Calculated properties

* Al2Fe3Si3 (P-1, triclinic): r²SCAN+rVV10 density 5.34 g/cm3, formation energy ΔEcp relative to the most competing phases -13 meV atom⁻¹, crystal binding energy relative to isolated atoms 4.90 eV/atom
* caesium hexafluorouranate(V) (R-3, rhombohedral), (10-10)-oriented surface: r²SCAN+rVV10 surface energy γ 0.23 J m⁻²